Simulation summary

Compound & Symmetry & Functional & Volume per atom [Å3/atom] \\
\hline
NbO$_4$Sr$_2$ & I4/mmm & r²SCAN & 14.6 \\